formula, symmetry, system, functional, remark, result
AlCu3, Pmmn, "stoichiometric, a < b", PBEsol + transition-state theory with r2SCAN vibrations, the same calculation in r2SCAN missed its lab check on diffusion in compounds; leaves out a mechanism that could be faster; a lower path may exist, "E_a of the formula-unit net-transport diffusivity (not tracer) at 300 °C, ∥ b 2.16 eV; log10 D_b of whole formula units (D_b in cm²/s, net transport along b, not tracer) at 100 °C -30.0; log10 D_b of whole formula units (D_b in cm²/s, net transport along b, not tracer) at 300 °C -19.8; log10 D_b of whole formula units (D_b in cm²/s, net transport along b, not tracer) at 400 °C -17.0"
Al(CH3)3 adsorbed on the Al/Ir-terminated IrAl(110) surface, -, -, RPBE//rev-vdW-DF2, "the same calculation in rev-vdW-DF2 missed its lab check on binding energies; a bond is so stretched that an adsorbate may be little more than its pieces; some starts fell apart, so it may be short-lived", free energy of adsorption with harmonic vibrational contributions at 200 °C and 10 Pa 0.57 eV; free energy of adsorption with harmonic vibrational contributions at 300 °C and 10 Pa 0.83 eV; free energy of adsorption with harmonic vibrational contributions at 400 °C and 10 Pa 1.10 eV
CH4 adsorbed on Al-terminated Al3Ta(110), -, -, detailed balance with unit sticking on r2SCAN+rVV10//rev-vdW-DF2, the same calculation in rev-vdW-DF2 missed its lab check on binding energies, log10 of the rate constant for desorption in s⁻¹ at 200 °C 11.4; log10 of the rate constant for desorption in s⁻¹ at 300 °C 11.4; log10 of the rate constant for desorption in s⁻¹ at 400 °C 11.4
amorphous InGaZnO4 of low density (5.53 g/cm³), -, "Ga atom (bonded to 5 O; to 4 O without the defect; 2.43 Å from the defect) at interstitial H (charge -1; as a hydroxyl; nearest metals Ga at 2.4 Å, Zn at 2.5 Å, Zn at 2.5 Å, Zn at 2.9 Å and Ga at 3.1 Å)", LAK on r2SCAN geometries, "such values missed their lab check; a learned potential made the glass; it may ionize in a larger cell; metals trap two of the electrons, and in HSE06 such forms are almost never as stable as charge +1; includes a lasting rearrangement of the glass", ⁷¹Ga QCC (C_Q) 18.8 MHz